Calculations on FeRu [P63/mmc] with PBEsol yield a ρ of 10.90 g/cm^3, a decomposition energy (negative if stable) of 145 meV/atom and a density of states at the Fermi energy of 1.15 per eV per atom. Calculations on trigonal SrGeIrO6 [P312, trigonal] with r2SCAN (remark: the magnetic order is undecided) yield a largest site-resolved magnetic moment of 1.08 Bohr magnetons and a saturation magnetization of 0.00 T. Calculations on Sn4C [P-3m1] with r2SCAN yield a volume per atom of 31.5 Å³ per atom. With r2SCAN+rVV10, we obtain for alpha-PtO2 [P-3m1, trigonal] a magnetic moment of 0.00 Bohr magnetons per atom.